{"compound": "monoclinic MgSn2Se4", "space_group": "C2/m", "method": "r2SCAN+rVV10 shifted to the HSE06 gap", "refractive index at long wavelengths": 3.74, "electronic permittivity": 14.0, "refractive index at 589 nm": 3.45, "birefringence at long wavelengths": 1.031, "birefringence at 589 nm": 0.951, "onset of direct absorption at 1 per μm [eV]": 1.09}
{"compound": "K2NiF4-type potassium tetrafluoromanganate(II)", "expt.": "size of the birefringence 0.0042 (at 632.8 nm, 300 K)", "method": "r2SCAN+U shifted to the HSE06 gap", "refractive index at long wavelengths": 1.43, "electronic permittivity": 2.06, "refractive index at 589 nm": 1.44, "birefringence at long wavelengths": 0.002, "birefringence at 589 nm": 0.003, "Abbe number": 79}
{"compound": "rhombohedral MgPo(BO3)2", "space_group": "R-3", "method": "r2SCAN shifted to the HSE06 gap", "refractive index at long wavelengths": 2.00, "electronic permittivity": 4.01, "refractive index at 589 nm": 2.05, "birefringence at long wavelengths": 0.103, "birefringence at 589 nm": 0.115, "Abbe number": 28}
{"compound": "monoclinic CsLiPbBr4", "space_group": "P21/m", "method": "r2SCAN shifted to the HSE06 gap with spin–orbit coupling", "refractive index at long wavelengths": 1.97, "electronic permittivity": 3.89, "refractive index at 589 nm": 2.06, "birefringence at long wavelengths": 0.103, "birefringence at 589 nm": 0.118, "Abbe number": 15}